CH3N(CH3)CH2CN(CH)CH3 adsorbed on Al/Co-terminated CoAl(110); rev-vdW-DF2; nearest-neighbour C_ads–Co_surf distance: 1.81 angstrom; nearest-neighbour N_ads–Al_surf distance: 2.22 angstrom; length of the longest C-N bond within the adsorbed species: 1.49 angstrom; d(C–C) in the adsorbate: 1.52 angstrom
Rh(111) with an adatom, reaction RhCl2(PMe3)* → RhCl2(PMe3)(g) at the added Rh atom (originally bonded to 3 Rh), 1.55 nm² cell; RPBE//r²SCAN+rVV10 (remark: not checked against measurements; a state may be metastable; its electronic state is in doubt; r2SCAN+rVV10's magnetism here may be an artefact); desorption energy of the etching product: 1.84 eV
corundum (Al2O3), P_O, spin state with total moment 1 μB for defect charge +2 and 0 μB for defect charge +1, metastable form of the defect at charge +1; r2SCAN (remark: one charge is never the lowest (negative U); such barriers missed their lab check, and real ones can be far lower); classical electron capture barrier at charge +2 from the configuration coordinate diagram: 2.20 eV; Marcus-theory energy barrier to electron capture, initial charge +2: 2.40 eV; classical barrier for hole capture at charge state +1 (configuration-coordinate diagram): 0.14 eV; Marcus-theory energy barrier to hole capture, initial charge +1: 0.07 eV
hexagonal La2O3 (P-3m1), Ge_La, most stable geometry for each charge state; DD-r²SCAN (remark: not checked against measurements); trap level Et − Ev (-/3-): 5.06 eV; pressure derivative of the (-1/-3) level position above the valence-band maximum: 32 meV/GPa; shift per unit pressure of the (-1/-3) trap depth measured from the conduction band edge, EC − ET: -29 meV/GPa
tetragonal CdHf (P4/nmm), at the r2SCAN equilibrium geometry; r²SCAN with spin–orbit coupling + Boltzmann transport with a constant relaxation time (remark: the same calculation in r2SCAN missed its lab check on Hall coefficients for a constant mean free path; a component's sign depends on the scattering that is assumed); ordinary Hall coefficient R0 at 295 K in a weak field parallel to a (negative for electron-like carriers): 5.23 ×10⁻¹⁰ m³/C; RH (ordinary, B → 0, B ∥ c, T = 295 K, negative if electron-like): 0.199 ×10⁻¹⁰ m³/C; orientationally averaged weak-field ordinary Hall coefficient at 295 K: 3.56 ×10⁻¹⁰ m³/C
splitting of surface-bound SiI2 into surface-bound SiI and one iodine adatom on the nickel/silicon-terminated (010) face of NiSi (b the shortest axis, c the longest); RPBE//rev-vdW-DF2; energy barrier for the surface reaction from the adsorbed initial state: 0.19 eV; transition-state energy relative to the gas-phase reactant: -1.88 eV
Si(001)-2x1:Cl, reaction SiH4(g) + Cl* → SiH3* + HCl(g) (exchange with a surface group; the two bonds swap partners) at a surface Ge atom next to Si, slab model with a 2.36 nm² lateral cell; HSE06-D3(BJ)//r²SCAN+rVV10 (remark: not checked against measurements; a higher saddle may lie on the way; includes a rearrangement after desorption; other bonds change too; the saddle covers only a later part of the step); overall barrier height, largest energy difference between any state and a later, higher one, counting desorption: 1.57 eV
methylated a-SiO2 representing SiOCH, with surface densities of 2.8 nm⁻² for Si-CH3 and 1.4 nm⁻² for OH, reaction O-H* + AlEt3 → O-AlEt2* + C2H6 (AlEt3 = triethylaluminium), 1.45 nm² of surface per supercell; optB88-vdW//r²SCAN+rVV10 (remark: r2SCAN+rVV10 missed its lab check on barriers; one patch of a glass that a learned potential made; the slab may have a lower form); surface reaction barrier starting from the adsorbed state: 0.29 eV; TS energy relative to separated reactants: -0.91 eV
the aqueous cleavage of the Si-N bond of Si(OSi(OH)3)(OH)2-NHSiH3 (a cluster model of nitride with silica on it) by H3PO4, 3 further explicit waters, etchant at 1 mol/L, associative path; B3LYP-D4/C-PCM (remark: this method missed its lab check; ωB97M-V's Si-N barriers are far below those from measured etch rates); Gibbs energy change at 25 °C on going from the structure at the foot of the ωB97M-V barrier to the one at its top: 16.0 kJ/mol
lone vanadium adatom on suspended monolayer 1H-WS2 with one W vacancy and its entire first S coordination shell of six atoms also vacant; r²SCAN+rVV10 (remark: not checked against measurements; the empty opening is metastable; the atom falls into the opening, which then holds it; leaving the opening costs more); activation energy for penetration of the sheet from the site where it lands: 0.00 eV
amorphous form of In2O3, In atom (bonded to 6 O at 2.11 to 2.31 Å) (the 3rd highest in coupling of 3 such), defect-free, melt-quenched sample 3; LAK on r²SCAN geometries (remark: such values missed their lab check, which had only other elements; a learned potential made the glass); ¹¹⁵In NMR quadrupolar coupling parameter C_Q: -129 MHz
gas-phase dissociative electron attachment e⁻ + SnMe3(OSiH3) → SnMe3 + SiH3O⁻; B2GP-PLYP-D3(BJ)//ωB97X-D3(BJ) (remark: not checked against measurements); thermochemical threshold at 0 K: 1.27 eV
Si, Cl_i–V_Si pair, M_tot = 1 μ_B at q = +2, M_tot = 0 μ_B at q = +1; DD-r²SCAN (remark: may be a broken-symmetry spin state); mass-weighted displacement ΔQ between charge states +2 and +1: 1.45 amu^½ Å; max. atomic displacement, +2/+1: 0.19 angstrom
ionizing electron–FeCl2(CO)4 collision producing FeCl2(CO)3 + CO⁺ + 2e in the gas phase; B2GP-PLYP-D3(BJ)//ωB97X-D3(BJ) (remark: not checked against measurements; a ground state's spin is unsure); thermochemical threshold at 0 K: 14.84 eV
oxygen vacancy in amorphous gallium–zinc oxide (Ga:Zn atomic ratio 5:1), 174-atom model no. 3, EF = E_CBM, chemical potential from ½O2; HSE06 (relaxed in HSE06) (remark: a learned potential made the glass; not checked against measurements; corrected for the glass's own relaxation); E_f at the most stable site (q = +2): 3.20 eV
[Ti(H3SiO4)(OH)3(H2O)2] dissolved in water, distorted octahedral, singlet, ligand bound by 1 O, protonated at O ×3; ligand, in any protonation state: silicate; B3LYP-D4/C-PCM with no outer waters; O–H bond length for the most positively charged H: 0.971 angstrom; zero-point vibrational energy (ZPVE): 358.0 kJ/mol; co-ordination number of the titanium centre: 6